2H graphite (C), Zn at a substitutional site (Zn$_\text{C}$) (site 1 of 2), 1 out of 48
functional: r²SCAN+rVV10
remark: doubtful: the moment doesn't fit the electron count, so bands are partly filled on this k-mesh
net spin moment of the cell: 1.556 μB
largest spin moment on one atom: 0.147 μB